Calculated properties

Task: estimate the PBEsol+D3(BJ) result for wurtzite BP.
Answer: formation enthalpy -0.44 eV/atom
Measurements on BP (cubic, F-43m) find a formation enthalpy of -29 kcal/mol, or -0.629 eV/atom (295 K, from violet phosphorus).

Task: estimate the r²SCAN+rVV10 result for cubic perovskite PbSnO<sub>3</sub>.
Answer: formation enthalpy -1.63 eV/atom

Q: What does DFT-PBE give for Mn6AgGe4 (space group R-3m)?
A: The formation enthalpy is 0.01 eV/atom.

Q: What does DFT (LDA) give for Y6ScInN8 (space group C2/m) (remark: doubtful: it includes the strain energy of another functional's geometry)?
A: The formation enthalpy is -2.05 eV/atom.

Task: estimate the DFT-PBEsol result for tetragonal ordered Ge<sub>0.5</sub>Si<sub>0.5</sub>O<sub>2</sub> (space group I-4m2).
Answer: formation enthalpy -2.21 eV/atom

Task: estimate the PET-OMAD-S+D3(BJ) (machine-learned potential) result for alpha-BeCl2 (space group Ibam).
Answer: formation enthalpy -1.50 eV/atom
As measured, it has a formation enthalpy of -494 kJ/mol (SiS2 type).

Task: estimate the PET-OMAD-S (machine-learned potential) result for rhombohedral ZnZrH<sub>6</sub> (space group R-3m).
Answer: formation enthalpy -0.06 eV/atom

Task: estimate the DFT-PBE result for tetragonal Ba<sub>2</sub>ScSbO<sub>6</sub> (space group P4/mmm) (remark: doubtful: it includes the strain energy of another functional's geometry).
Answer: formation enthalpy -2.60 eV/atom

Q: What does DFT (LDA) give for rhombohedral Ti<sub>7</sub>CN<sub>6</sub> (space group R-3m) (remark: doubtful: it includes the strain energy of another functional's geometry)?
A: The formation enthalpy is -2.25 eV/atom.

Task: estimate the LAK result for PbSrPt2O6 (space group P-6m2).
Answer: formation enthalpy -1.29 eV/atom

Task: estimate the PET-OMat-S (machine-learned potential) result for rhombohedral ZnRhP<sub>2</sub> (space group R3m).
Answer: formation enthalpy -0.16 eV/atom

Task: estimate the LAK result for Ta3Zr2CrN6 (space group P3m1) (remark: doubtful: it includes the strain energy of another functional's geometry).
Answer: formation enthalpy -0.99 eV/atom

Q: What does DFT-r2SCAN give for trigonal HfZrSiO<sub>6</sub> (space group P3m1)?
A: The formation enthalpy is -3.07 eV/atom.

Q: What does DFT-PBE give for tetragonal La<sub>2</sub>PdNiAl<sub>6</sub> (space group P4mm)?
A: The formation enthalpy is -0.63 eV/atom.

Q: What does optB86b-vdW give for monoclinic Sn<sub>2</sub>CSi (space group P2<sub>1</sub>/m) (remark: doubtful: it includes the strain energy of another functional's geometry)?
A: The formation enthalpy is 0.47 eV/atom.

Task: estimate the DFT (LDA) result for rhombohedral InFeO<sub>3</sub> (space group R3c) (spin-polarized, FM).
Answer: formation enthalpy -1.66 eV/atom